Simulation summary

[r2SCAN+rVV10] CaAlGeH in R-3m, #166: heat of formation = -0.52 eV per atom
[optB86b-vdW] LiClO3 in R-3, #148: heat of formation = -0.77 eV per atom; vs measured: LiClO3 (phase not stated): formation enthalpy = -88.2 kcal/mol (298 K)
[DFT-r2SCAN] ReAlSi in Cmcm, #63: heat of formation = -0.47 eV per atom
[DFT-r2SCAN] Pr2FeAl4Si2 in I4/mmm, #139: heat of formation = -0.49 eV per atom